LAK on r2SCAN geometries predicts that a Zn atom (bonded to 4 O; 3.12 Å from the defect) at interstitial H (charge +1; as a hydroxyl; nearest metals Zn at 2.4 Å, Zn at 2.6 Å, Zn at 2.6 Å, Zn at 3.0 Å and Ga at 3.0 Å) in amorphous gallium-zinc oxide (1:5 Ga:Zn) (remark: such values missed their lab check; a learned potential made the glass) has a ⁶⁷Zn quadrupolar coupling constant C_Q of 22.3 MHz.
RPBE ΔSCF on r2SCAN+rVV10 geometries gives a surface O atom (bonded to 2 Ru, and to Mo of the adsorbate; 0.4 Å above the adsorbate-free surface's top heavy atom) beside reacted MoO2Cl2 (split into ClMoO2 (on O and Ru) and Cl (on Ru)) on Ru(0001) surface with a 1/4 ML p(2×2) oxygen adlayer in hcp hollow sites (adsorbate coverage of 0.99 per nm²) (remark: its lab check passed, but had no case like this; other products may be lower) an O 1s BE (vs. E$_{F}$, one-point calibration to experiment) of 530.27 eV.
r2SCAN+rVV10 gives a Mo atom (in F5Mo; bonded to 5 F, and to 2 W of the surface) of the adsorbed product of the step MoF6 → MoF5* + F* on adsorbate-free W(110) (adsorbate coverage of 0.88 per nm²) (remark: the product may have lower forms) a Mo-F bond length (min) of 1.89 Å, a max. Mo-F bond distance of 2.07 Å, a Mo–W(surf) bond length of 2.66 Å and a Δz above the uppermost heavy atom of the adsorbate-free surface of 2.1 Å.
DFT (PBEsol) predicts that polar orthorhombic (Pca21) HfO$_{2}$ with In on 18.8% of the cation sites and compensating vacancies on 4.69% of the O sites (cell and ions relaxed to zero stress, single Hf$_{26}$In$_{6}$O$_{61}$ SQS cell) (remark: not checked against measurements) has a mean high-frequency relative permittivity of 5.05.
PBE0-D3(BJ)/SMD//B3LYP-D4 predicts that Ge-Ge scission by OH⁻(aq) (Ge model cluster: GeH$_{2}$F-GeH$_{3}$) (3 extra explicit H2O, [etchant] = 1 M, associative pathway) (remark: this method missed its lab check; no saddle was found, so a constrained structure stands in for it) has a ΔG‡ of TS2 (Ge–Ge scission, 25 °C) measured from the separated reactants of 71.8 kJ/mol.
ωB97M-V//r2SCAN+rVV10 predicts that the reaction AlH2* + F* + SiH4(g) → AlH3* + SiH3F(g) at a top Al atom (originally bonded to 5 F) on α-AlF$_{3}$(01-12), five-coordinated site (surface unit cell of 1.92 nm²) (remark: not checked against measurements) has a reaction energy of the ligand's uptake of 1.20 eV.
HSE06 (partly with r2SCAN force constants) + T-matrix and Boltzmann transport predicts that a H interstitial in wurtzite gallium mononitride [#186] (charge state +1, free-carrier scattering neglected, defect concentration 1 × 10²⁰ cm⁻³, directionally averaged) (remark: the same calculation in r2SCAN missed its lab check on dopants that give free carriers; the defect's scattering is probably a little low; rough, as an atom is too loosely held to be harmonic) has a 300 K lattice thermal conductivity with phonon MFPs boundary-limited to 20 nm of 16.2 W/(m·K), a 300 K lattice thermal conductivity with phonon MFPs boundary-limited to 100 nm of 34.2 W/(m·K) and a 300 K lattice thermal conductivity with phonon MFPs boundary-limited to 1000 nm of 58.5 W/(m·K).
ωB97M-V//ωB97X-D3(BJ) gives the gas-phase dissociative electron attachment e⁻ + La(OMe) → La + OCH3⁻ (remark: not checked against measurements; an atom's spin-orbit lowering may be too small) a 0 K thermochemical limit for the reaction of 3.45 eV.
ωB97M-V//ωB97X-D3(BJ) gives the gas-phase dissociation SbOF → SbO + F (remark: not checked against measurements) a bond cleavage energy at 0 K of 4.66 eV.
ωB97M-V//ωB97X-D3(BJ) predicts that gaseous RhO3⁻ (triplet, anion of: rhodium trioxide) (remark: the singlet is spin-contaminated, so the true gap is probably about twice this) has a ΔE(triplet → singlet) excluding zero-point energy of 0.37 eV.
HSE06-D3(BJ)//r2SCAN+rVV10 predicts that the reaction BH3(g) → BH2* + H* (dissociative adsorption) at the two atoms of one dimer (bare Si and bare Si) on bare Si(001)-(2×1) surface, biaxial strain −3.0% (surface cell area 2.22 nm²) (remark: r2SCAN+rVV10 missed its lab check on barriers) has a barrier height referenced to the adsorbed state of 0.08 eV, a relative energy of the transition state (zero = separated reactants) of -1.99 eV and a reverse barrier of 0.03 eV.
LAK on r2SCAN geometries predicts that an In atom (neighbours O at 2.00, 2.07, 2.11, 2.23 and 2.24 Å; nearest metal In at 3.18 Å; 3.2 Å from the defect) at interstitial H (charge 0; as H on metal; nearest metals Zn at 1.7 Å, Zn at 1.8 Å, Zn at 2.8 Å, Zn at 2.9 Å and In at 2.9 Å) in amorphous In-Zn oxide (In:Zn = 1:3) (remark: a learned potential made the glass; the structure isn't a minimum in HSE06; the isotropic part lacks core polarization; this form is never the stable one in HSE06) has an isotropic part of the ¹¹⁵In hyperfine tensor of -29.7 MHz, a principal value of A(¹¹⁵In) with the smallest magnitude of -28.5 MHz, a principal ¹¹⁵In hyperfine coupling constant of intermediate magnitude of -29.2 MHz and an A$_{max}$(¹¹⁵In) (hyperfine principal value of largest magnitude) of -31.5 MHz.